First-principles data

formula & symmetry & case & method & remark & result \\
\hline
otherwise H-passivated 4H-SiC (112̄0) surface & - & reaction SiH2Cl* + H* → SiH2* + HCl(g) (elimination from an adsorbed fragment; the group's Cl leaves with the other site's H) at two bonded surface atoms (Si-SiH2Cl and C-H), simulation cell of area 1.07 nm² & HSE06-D3(BJ)//r2SCAN+rVV10 & its k-points omit Γ, so the gap may be too wide; the reference surface relaxed to a lower form & calculated pre-reaction bandgap of the thin slab with surface states included 4.52 eV; highest occupied orbital energy E_HOMO of the unreacted slab (vacuum level at zero) -6.35 eV; slab LUMO energy relative to vacuum before the reaction step -1.83 eV; calculated electronic gap of the thin slab model with its surface states in the TS structure 4.09 eV; calculated electronic gap of the thin slab model with its surface states following the reaction and release of any volatile product 3.99 eV; ε_HOMO of the product slab relative to the vacuum level after removal of any volatile product -5.66 eV \\
threefold-coordinated Ga atom with one dangling bond and three N neighbours, near the interface between HfO₂ and GaN(0001) & - & 0.7 Å into the GaN from interface 1, the Ga face, (0001), of GaN against HfO2, total charge 0, reaction: Ga• + NH3 → Ga-NH2 + H & r2SCAN meta-GGA & one path at one site in one model; the released atom ends up bonded, not free; the products have a lower arrangement; the end differs between HSE06 and r2SCAN; not checked against measurements & reverse activation energy 0.33 eV \\
amorphous SiO₂ slab bearing 4.1 OH per square nanometer of surface & - & band of the C-C stretch of CH bonded to two C and Hf (the lower in wavenumber of 2 such; one mode per cell) at the reacting site before the step O-H* + O-Hf(C5H5)(NMe2)2* → (O)2Hf(C5H5)(NMe2)* + HNMe2 (earlier: HfCp(NMe2)3 binds at O-H and loses NMe2 as HNMe2), simulation cell of 1.5 nm² & rev-vdW-DF2 & one small patch, and a learned potential made the glass & mean bond distance of the stretching bonds 1.421 Å \\
trigonal W₂C (ditungsten carbide) & P3̄1m & vacancy-mediated migration of bismuth, substitutional on the W site, paired with V_W & optB86b-vdW on r2SCAN geometries & not checked against measurements; activation energies built on it missed their lab check & activation energy for migration within the (001) plane 4.27 eV; upper bound on the barrier to 3D long-range migration, Em 4.89 eV; energy of the highest solute–vacancy exchange transition state above the lowest-energy solute–vacancy pair 4.23 eV \\
gas-phase dissociation TeCl(NEt2) → TeCl + NEt2 & - & - & CCSD(T)//ωB97X-D3(BJ) & not checked against measurements & D_0 2.02 eV \\
amorphous Ga-Zn oxide (Ga:Zn = 1:1) & - & Zn atom (bonded to 4 O; 3.61 Å from the defect) at an O vacancy (charge 0; the missing O was bonded to 1 Ga and 3 Zn; nearest metals Zn at 1.6 Å, Ga at 1.6 Å, Zn at 1.8 Å, Ga at 3.0 Å and Zn at 3.0 Å) & r2SCAN meta-GGA & such values missed their lab check; a learned potential made the glass; the sign means little, as η is near 1 & ⁶⁷Zn quadrupolar coupling constant C_Q -12.0 MHz; asymmetry ηQ of the quadrupole coupling tensor 0.94 \\
(100) germanium with a 2×1 dimer reconstruction and every dimer atom singly H-terminated & - & etch step (*Ge)2(*GeH)GeH + F2(g) → (*Ge)(*GeH)GeHF + *GeF (F2 breaking the Ge-Ge back bond), in-plane cell area of 1.28 nm² & rev-vdW-DF2//r2SCAN+rVV10 & not checked against measurements & reaction energy from separated reactants to product -5.31 eV \\
H_i near the SiO₂/4H-SiC(11̄00) interface & - & on the a-SiO₂ side, 1.8 Å from interface 2, bonds to O: 1 at charge +1, 1 at charge -1 & HISS & one site in one model; shallow levels aren't counted; involves a charge that breaks a bond of the interface's own; the H stays a proton, with its electrons on the stack's own atoms & most stable defect charge state at the valence-band edge of 4H-SiC 1 e; q at EF = E_CBM (4H-SiC) -1 e \\